We ran r²SCAN+rVV10 on a Pt(100)/BiOBr(001) junction, coincidence cell 2 and found that its shortest distance across is 2.61 Å and its interface dipole is 1.03 eV.